First-principles data

Calculations on wurtzite CdTe (P63mc) with GGA-PBEsol yield an elastic Debye temperature of 160.1 K. In the lab, CdTe (cubic, F-43m) shows a Debye temperature of 162 K (300 K).